Calculated properties

| Compound | Case | Method | Remark | Defect transition level (+2/+1) above EV of GaN [eV] |
|---|---|---|---|---|
| Si on Ga's site with added H near the interface of Al2O3 on GaN(0001) | 3.5 Å into the GaN from interface 1, the Ga face, (0001), of GaN against Al2O3 | HSE06 | one site in one model; one charge is only metastable; the passivant doesn't stay bonded at the defect; its depth differs with its charge; this method missed its lab check | 3.83 |